Calculated properties

[DFT-r2SCAN] φ-In2Ag (I4/mcm), biaxially strained by -1.5% in the (110) plane: strain normal to the (110) plane = 2.292 %
[DFT-HSE06] tetragonal ZnHg2CdTe4 (P-4m2), biaxially strained by -1% in the (110) plane: strain normal to the (110) plane = 1.239 %
[DFT-r2SCAN] tetragonal SnNi6Ta (P4/mmm), biaxially strained by -2% in the (110) plane: strain normal to the (110) plane = 1.718 %
[DFT-r2SCAN] tetragonal MgCaBa (I4mm), biaxially strained by -1% in the (110) plane: strain normal to the (110) plane = 0.361 %
[DFT-r2SCAN] tetragonal InZrHf (P4/nmm), biaxially strained by -3.6% in the (110) plane: strain normal to the (110) plane = 2.268 %
[DFT-r2SCAN] tetragonal SnHfO4 (I-4m2), biaxially strained by -0.8% in the (110) plane: strain normal to the (110) plane = 0.978 %
[DFT-HSE06] chalcopyrite InAgSe2 (I-42d), biaxially strained by +1% in the (110) plane: strain normal to the (110) plane = -0.956 %
[DFT-r2SCAN] tetragonal Ni2RuFeY4 (I4/mmm), biaxially strained by -1.5% in the (110) plane: strain normal to the (110) plane = 0.925 %
[DFT-r2SCAN] chalcopyrite AlAgS2, biaxially strained by +2.4% in the (110) plane: strain normal to the (110) plane = -2.207 %
[DFT-r2SCAN] tetragonal Ga3Co2Mn (P4/mmm), biaxially strained by -1.2% in the (110) plane: strain normal to the (110) plane = 0.837 %
[DFT-r2SCAN] tetragonal Zr2Si2TeSe (P4mm), biaxially strained by +2% in the (110) plane: strain normal to the (110) plane = -0.590 %
[DFT-r2SCAN] tetragonal GaZn2NaO4 (I-42m), biaxially strained by -1% in the (110) plane: strain normal to the (110) plane = 1.101 %
[DFT-HSE06] tetragonal BiMgRb (P4/nmm), biaxially strained by -1.5% in the (110) plane: strain normal to the (110) plane = 0.689 %
[DFT-r2SCAN] white tin (Sn), biaxially strained by +1% in the (110) plane: strain normal to the (110) plane = -0.614 %
[DFT-r2SCAN] chalcopyrite GaCuSe2, biaxially strained by +1.5% in the (110) plane: strain normal to the (110) plane = -1.044 %
[DFT-r2SCAN] tetragonal Mg4CdS4Se (I-4m2), biaxially strained by -1.5% in the (110) plane: strain normal to the (110) plane = 2.021 %
[DFT-r2SCAN] tetragonal MgK2GeSe4 (I-42m), biaxially strained by +2.4% in the (110) plane: strain normal to the (110) plane = -1.573 %
[DFT-PBEsol] tetragonal HgRb2O2 (I4/mmm), biaxially strained by -3% in the (110) plane: strain normal to the (110) plane = 1.999 %
[DFT-r2SCAN] tetragonal Ni2FeMn3 (P4/mmm), biaxially strained by -3% in the (110) plane: strain normal to the (110) plane = 3.603 %
[DFT-r2SCAN] Zr2SiGeO8 (I-4m2), -1% biaxial strain in the (110) plane: strain normal to the (110) plane = 1.213 %
[DFT-r2SCAN] tetragonal NiRh2ScB (P4/mmm), biaxially strained by +3% in the (110) plane: strain normal to the (110) plane = -2.143 %
[DFT-r2SCAN] tetragonal Rb2AsOF5 (I4mm), biaxially strained by +0.5% in the (110) plane: strain normal to the (110) plane = -0.495 %
[DFT-r2SCAN] tetragonal AuAgRh2Hf8 (I4/mmm), biaxially strained by -1% in the (110) plane: strain normal to the (110) plane = 0.956 %
[DFT-PBEsol] tetragonal BiPb2Sr (P4/mmm), biaxially strained by +1.6% in the (110) plane: strain normal to the (110) plane = -0.934 %
[DFT-r2SCAN] tetragonal BaSiN2 (I-42d), biaxially strained by +0.8% in the (110) plane: strain normal to the (110) plane = -0.953 %
[DFT-r2SCAN] T′-CuLa2O4, biaxially strained by +1% in the (110) plane: strain normal to the (110) plane = -0.501 %
[DFT-r2SCAN] tetragonal NbLi3O4 (I4/mmm), biaxially strained by -1.5% in the (110) plane: strain normal to the (110) plane = 0.729 %
[DFT-HSE06] tetragonal HfSiO4 (I4_1/amd), biaxially strained by +1% in the (110) plane: strain normal to the (110) plane = -1.153 %
[DFT-r2SCAN] tetragonal InRu2Y3 (P4/mmm), biaxially strained by -1% in the (110) plane: strain normal to the (110) plane = 0.910 %
[DFT-r2SCAN] TiAl3-type InPd3 (I4/mmm), biaxially strained by +1% in the (110) plane: strain normal to the (110) plane = -1.104 %
[DFT-r2SCAN] BaIn2Ga2 (I4/mmm), +3.6% biaxial strain in the (110) plane: strain normal to the (110) plane = -2.030 %
[DFT-r2SCAN] β-BeO, biaxially strained by +1% in the (110) plane: strain normal to the (110) plane = -0.507 %